DFT results

The reaction Al* + 3 F* + 3 HCOOH(g) → Al vacancy + Al(HCOO)3(g) + 3 HF(g) at a top Al atom (originally bonded to 4 F and 2 O) on amorphous AlOF (a-AlOF) (rebuilt surface geometry, in-plane cell area 1.39 nm²) was studied in HSE06-D3(BJ)//r2SCAN+rVV10 (remark: r2SCAN+rVV10 missed its lab check on which materials etch; one site of one small amorphous model), where its overall reaction energy per atom removed equals 5.12 eV.